{"compound": "hexagonal Ca7Be", "space_group": "P-6m2", "method": "PET-OMAD-S (machine-learned potential)", "remark": "doubtful: the cell and its end members may not have kept one structure", "mixing enthalpy (reference states: Be and Ca, both in space group P63/mmc) [meV atom⁻¹]": 247.2}